DFT results

PBEsol predicts that In2GaAsSb2 (Cm) has a density of electronic states g(E) within roughly 0.2 eV on either side of the Fermi level of 0.390 states/eV per atom, an isotropic shear modulus μ (Hill approximation) of 25.95 GPa, an aggregate Young's modulus Y (VRH) of 68.08 GPa, a Hill-averaged Poisson ratio of 0.312, an aggregate compressional wave velocity VP of 3.644 km s⁻¹ and a transverse wave speed cT in a polycrystalline solid of 1.906 km s⁻¹. LAK gives CuMoTi (P4/nmm) ((100)-plane biaxial strain: +1.5%) a density of electronic states g(E) within roughly 0.2 eV on either side of the Fermi level of 0.471 states/eV per atom. PBEsol gives Br6Li2SbTl (R-3) a lowest Γ-point phonon frequency excluding acoustic modes (imaginary reported as negative) of 33.01 1/cm, an average high-frequency dielectric constant of 4.392 and a static refractive index n(0) averaged over directions of 2.096. HISS gives BaZnCd3 (I4mm) (on the lattice of BaZnIn3) a lowest Γ-point phonon frequency excluding acoustic modes (imaginary reported as negative) of 55.81 1/cm.